## a shorted capacitor of polar (Pca21) Hf0.5Zr0.5O2 (001) between Ti-ended TiN(111) electrodes, 8 cation planes thick, ordered alloy, rock-salt TiN strained to fit the film, abrupt single-domain model, polarization counted from cubic fluorite, with 1/2 H added for each outermost cation at its top interface, polarized toward the top interface, at the interface that the polarization points toward
r2SCAN+rVV10 results
remark: not checked against measurements
interfacial H–Ti contact density (H in the film, Ti in the electrode): 7.6 per nm²
length of the shortest contact between hydrogen in the film and titanium in the electrode: 1.77 Å
mean interfacial bond length between film H and electrode Ti: 1.96 Å
interfacial O–Ti contact density (O in the film, Ti in the electrode): 11.4 per nm²
length of the shortest contact between oxygen in the film and titanium in the electrode: 2.01 Å
mean interfacial bond length between film O and electrode Ti: 2.13 Å